DFT results

## adsorbed SiHOC(CF3)(CHC(CF3)(O)) on Ir(100)
RPBE//rev-vdW-DF2 results
remark: the same calculation in rev-vdW-DF2 missed its lab check
E_f vs. H2O(g), CH4(g), SiH4(g), HF(g) and H2(g): 9.43 eV

## HCOO adsorbed on Rh(111) precovered with 1.3 (Cp) per nm², 1.57 nm² cell
rev-vdW-DF2 results
remark: this method missed its lab check on clean surfaces
formation energy referenced to gas-phase H2O, CH4 and H2: 1.01 eV